orthorhombic BaMgLaBiO5 (Imm2, orthorhombic)
functional: hybrid DFT (HSE06)
remark: doubtful: the cell and its end members may not have kept one structure
formation energy referenced to the Immm phases of BaMgLa2O5 and BaMgBi2O5: -8.763 meV per atom